| formula | symmetry | case | theory | remark | result |
|---|---|---|---|---|---|
| NH₂/NH-terminated a-Si₃N₄ (4.3 NH₂ nm⁻², 4.3 NH nm⁻²) | - | Cl atom (bonded to B; one of 3 alike) of intact adsorbed BCl3, coverage 0.86 per nm² | PBEsol ΔSCF on r2SCAN+rVV10 geometries | not checked against measurements; one small patch, and a learned potential made the glass; the surface is metastable, as it has a lower form | Cl 2p3/2 binding energy shift relative to Cl bonded to B in gas-phase BCl₃ -3.98 eV |
| gaseous RuMe4 | - | name: tetramethylruthenium | PBE0-D3(BJ)//ωB97X-D3(BJ) | not checked against measurements | VIE 7.37 eV; adiabatic ionization energy 7.28 eV; adiabatic EA 0.24 eV; VDE (anion) 1.41 eV |
| a-Al₂O₃ with a surface OH coverage of 7.2 per nm² | - | Mo(CO)6 adsorbed on a full inhibitor layer of (dimethylamino)trimethylsilane (bound by SiMe3(NMe2) + H* → SiC3H9* + C2H7N; 2.7 per nm²), less one molecule per cell,, 1.11 nm² cell | optB88-vdW//r2SCAN+rVV10 | not checked against measurements; one patch of a glass that a learned potential made; the slab has a lower form | molecular adsorption energy (negative if bound) -0.86 eV |
| Mo(110), with half a layer of O in threefold hollows (2×1) | - | O atom (bonded to H and C, and to 2 Mo of the surface) of intact adsorbed iPrOH, coverage 0.89 per nm² | r2SCAN on r2SCAN+rVV10 geometries | - | ground-state QTAIM charge of O -1.23 e; atoms-in-molecules (AIM) charge on O with the core vacancy present and its charge counted -0.85 e; change in adsorbate Bader electron population from the ground state to the core-hole state (overestimates electron transfer) 0.35 |
| (100) surface of β-ZrF₄ | - | ligand transfer F* + AlCl(CH3)2 → Cl* + AlF(CH3)2, which hands Cl to a top Zr atom (originally bonded to 6 F; already with 1 Cl in place of as many F), 1.54 nm² cell | HSE06-D3(BJ)//r2SCAN+rVV10 | not checked against measurements | energy of adsorption before the reaction step (negative if bound) -1.70 eV; reaction energy from the separated reactants to the separated products 0.42 eV; ΔE_rxn (separated reactants → adsorbed products, before desorption) -1.61 eV; energy to desorb the gaseous product 2.02 eV; energy of reaction from isolated reactants to desorbed products, with the surface in its most stable structure found 0.31 eV |
| polar Pca2₁ phase of ZrO₂ with 3.12 cat.% Mg and compensating vacancies on 1.56% of O sites | - | (111) film at +3% biaxial strain, one quasi-random Zr31MgO63 cell, uniform polarization reversal with the polar and spacer layers swapping roles | LDA | the same calculation in r2SCAN+rVV10 missed its lab check; the polar phase is strongly distorted; real films switch at far lower fields | intrinsic switching field from the maximum slope of the energy path, forward 8.0 MV/cm; ideal coercive field from the steepest point of the switching energy profile, backward 3.7 MV/cm |
| amorphous In-Ga oxide (In:Ga = 1:1) | - | In atom (with a share of the trapped electrons; neighbours O at 2.09, 2.10, 2.19 and 2.21 Å; nearest metal Ga at 2.97 Å; 1.91 Å from the defect) at an O vacancy (charge 0; the missing O was bonded to 2 In and 1 Ga; nearest metals Ga at 1.7 Å, In at 1.9 Å, In at 2.0 Å, Ga at 3.7 Å and In at 3.7 Å) | r2SCAN | such values missed their lab check, which had only other elements; a learned potential made the glass; the structure isn't a minimum in HSE06 | ¹¹⁵In quadrupolar coupling constant C_Q 216 MHz; ηQ 0.57 |
| O₂ adsorbed on C54-TiSi₂(111) with Si termination | - | - | optB88-vdW//rev-vdW-DF2 | the same calculation in rev-vdW-DF2 missed its lab check; some starts fell apart, so it may be short-lived | adsorption energy, with more negative values meaning stronger binding -2.54 eV; ΔE_form (ref. H₂O(g) and H₂(g)) 2.23 eV |
| YF₃ (bulk) | Pnma | etch reaction YF3(s) + 2 pyridine(g) → YF3(py)2(g) (py = pyridine) | r2SCAN+rVV10 | - | overall reaction energy per atom removed 2.22 eV |
| reaction O2* → 2 O* on Al-terminated RuAl(100) precovered with 16.7 O per nm² | - | 1.07 nm² cell | rev-vdW-DF2 | not checked against measurements; the surface itself rearranges; the layer rearranges into a lower form than its reference; it may split as it lands; the layer has a lower arrangement that the search missed | reaction energy for separately adsorbed reactants and products -8.00 eV |
| the reaction Cu(CH3)* + H* → Cu* + CH4* on Al-terminated θ-CuAl2(001) | - | - | harmonic transition-state theory on r2SCAN+rVV10//rev-vdW-DF2 | the same calculation in rev-vdW-DF2 missed its lab check on barriers; the saddle is only one stage's, and another may be higher; a lower minimum lies just before the saddle; DFT didn't follow the whole path | log10 of the forward rate coefficient in s⁻¹ per surface site at 200 °C, for unit coverages of the reactants 5.8; log10 of the forward rate coefficient in s⁻¹ per surface site at 300 °C, for unit coverages of the reactants 7.0; log10 of the forward rate coefficient in s⁻¹ per surface site at 400 °C, for unit coverages of the reactants 7.8 |
| diamond cubic silicon | - | S–Te defect pair (S_Si–Te_Si), charge +2, atom: Te with 3 Si at 2.57 Å and 1 S at 3.22 Å, part of the defect | PBEsol ΔSCF on r2SCAN geometries | such values missed their lab check, which had only other elements; one k-point can split like atoms by about 0.3 eV | ΔEB(Te 3d) relative to Te_Si (q = +2) -0.74 eV |
| SiH₂Cl₂ + AlI₃ → SiHCl₂I + AlHI₂ (gas-phase ligand exchange) | - | - | transition-state theory with Eckart tunneling on CCSD(T)//ωB97X-D3(BJ) | not checked against measurements; its basis overbinds saddles with such heavy atoms, so the barrier is probably too low | log10 k_HPL at 100 °C (k in cm³/molecule/s) -26.7; log10 k_HPL at 200 °C (k in cm³/molecule/s) -24.3; log10 k_HPL at 300 °C (k in cm³/molecule/s) -22.8; log10 k_HPL at 400 °C (k in cm³/molecule/s) -21.6 |
| otherwise pristine GaAs(001)-(2×4)β2 | - | reaction Cl* + H* → HCl(g) (recombinative desorption) at a threefold atom at the trench's edge and the dimer atom that it bears (Ga-Cl and As-H), 2.55 nm² cell | r2SCAN+rVV10 | - | ΔZPE‡ -0.10 eV; ZPE correction to the reaction energy, with separated products as the final state -0.06 eV |
| gas-phase reaction Zr(NHEt)(NMe2)3 → ZrH(NMe2)3 + HN=CHMe | - | - | ωB97M-V//PBE0-D3(BJ) | not checked against measurements | enthalpy change of the reaction at 298 K 175.9 kJ mol⁻¹; ΔG_rxn at 298 K and 1 bar 129 kJ mol⁻¹; ΔG_rxn at 500 K and 1 bar 95 kJ mol⁻¹; ΔG_rxn at 700 K and 1 bar 59 kJ mol⁻¹ |
| gaseous Si2H3 | - | name: disilenyl radical | ωB97M-V//ωB97X-D3(BJ) | not checked against measurements | VIE 8.35 eV; VEA 2.04 eV; VDE (anion) 2.18 eV |
| amorphous In-Zn-O with In:Zn = 1:1 | - | O atom (neighbours Zn at 1.96 Å (which has 4 O), Zn at 2.02 Å (4 O), In at 2.26 Å (5 O), In at 2.27 Å (6 O); 2.52 Å from the defect) at an O vacancy (charge +2; the missing O was bonded to 2 In and 1 Zn; nearest metals In at 2.1 Å, Zn at 2.2 Å, In at 2.3 Å, Zn at 2.9 Å and In at 2.9 Å), 1 eV broadening, energy scale calibrated to ZnO's measured peak | r2SCAN with a full core hole | not checked against measurements; a learned potential made the glass | O K-edge XAS peak cross-section (1st of 3 peaks) 1.02 Mb; O K-edge XAS intensity at the top of peak 2 of 3 (as a cross section) 0.91 Mb; O K-edge absorption cross section at the 3rd of 3 peaks 0.40 Mb |
| gas-phase electron-impact dissociative ionization NiF + e⁻ → Ni⁺ + F + 2e⁻ | - | - | r2SCAN-D4//ωB97X-D3(BJ) | not checked against measurements; an electronic state is unsure | 0 K thermochemical threshold energy 12.66 eV |
| titanium monosilicide | #62 | antisite Si on the Ti sublattice (Si_Ti) | PBEsol + dilute-defect thermodynamics | not checked against measurements | low-temperature effective formation energy at exact stoichiometry 3.34 eV |
| clean CoSi₂(111) surface with Si–Co–Si trilayer termination | - | surface Co atom (bonded to 7 Si, and to Ga of the adsorbate; 0.6 Å below the adsorbate-free surface's top heavy atom) beside reacted GaEt3 (split into C4H10Ga (on Co and Si) and C2H5 (on Si)), coverage 0.91 per nm² | r2SCAN ΔSCF on r2SCAN+rVV10 geometries | its lab check passed, but had no case like this; other products may be lower | Co 2p3/2 core-level shift with respect to the substrate line -0.21 eV; initial-state term of ΔEB(Co 2p3/2) relative to the substrate line -0.05 eV; final-state relaxation term in BE(Co 2p3/2) − BE(substrate Co 2p3/2) -0.16 eV |
| reaction RuCp(CO)* → Ru(CO)* + (Cp)* on Ru(0001) | - | - | optB88-vdW//rev-vdW-DF2 | the same calculation in rev-vdW-DF2 missed its lab check; close to its periodic image, so may depend on the cell's size; DFT didn't follow the whole path | barrier height from the adsorbed reactant to the transition state 0.77 eV |
| atomic F adsorbed on Si-terminated IrSi(011) (axes b < a < c) precovered with 5.7 F per nm² | - | 1.57 nm² cell | optB88-vdW//rev-vdW-DF2 | the same calculation in rev-vdW-DF2 missed its lab check on clean surfaces; the surface itself rearranges; an adsorbed state may be short-lived | adsorption energy, with more negative values meaning stronger binding -4.46 eV; ΔΔE_ads vs. clean surface (positive = weaker binding) 1.02 eV |
| gas-phase dissociative electron attachment e⁻ + SbH2(SMe) → SbH(SMe)⁻ + H | - | - | CCSD(T)//ωB97X-D3(BJ) | not checked against measurements | 0 K thermochemical threshold energy 1.13 eV |
| the aqueous conversion of [Sn(NH3)(OH)(H2O)3]⁺ (roughly square pyramidal, singlet) to [Sn(NH3)(OH)(H2O)2]⁺ (seesaw, singlet) | - | balanced by liquid water | PBE0-D3(BJ)/SMD//B3LYP-D4 with no outer waters | not checked against measurements | standard Gibbs free energy change at 25 °C -16.9 kJ mol⁻¹ |